{"compound": "SrVAsO6", "space_group": "P-31c", "method": "DFT (r2SCAN)", "energy separation ΔE to the next valence band [eV]": 0.00}
{"compound": "BaGe4O9", "space_group": "P321", "method": "DFT (r2SCAN)", "energy separation ΔE to the next valence band [eV]": 0.00}
{"compound": "CsNaTiBr6", "space_group": "P312", "method": "r2SCAN+rVV10", "energy separation ΔE to the next valence band [eV]": 0.00}
{"compound": "TaSeO5", "space_group": "P1", "method": "DFT (r2SCAN)", "energy separation ΔE to the next valence band [eV]": 0.21}
{"compound": "β-BaZr(PO4)2", "method": "DFT (r2SCAN)", "energy separation ΔE to the next valence band [eV]": 0.00}
{"compound": "LaH2At", "space_group": "Pmmn", "method": "DFT (r2SCAN)", "energy separation ΔE to the next valence band [eV]": 0.04}
{"compound": "C15H16N2O5S", "space_group": "P-1", "method": "r2SCAN+rVV10", "energy separation ΔE to the next valence band [eV]": 0.00}
{"compound": "HgIn2ZrBr6", "space_group": "R3", "method": "r2SCAN+rVV10", "energy separation ΔE to the next valence band [eV]": 0.58}
{"compound": "Nd2ScRhO6", "space_group": "P21/c", "method": "DFT (r2SCAN)", "energy separation ΔE to the next valence band [eV]": 0.00}
{"compound": "C14H20N2S2", "space_group": "P21/c", "method": "r2SCAN+rVV10", "energy separation ΔE to the next valence band [eV]": 0.00}
{"compound": "NaAgAs2O6", "space_group": "C2/c", "method": "DFT (r2SCAN)", "energy separation ΔE to the next valence band [eV]": 0.00}
{"compound": "La2OSe2", "space_group": "P21/c", "method": "DFT (r2SCAN)", "energy separation ΔE to the next valence band [eV]": 0.10}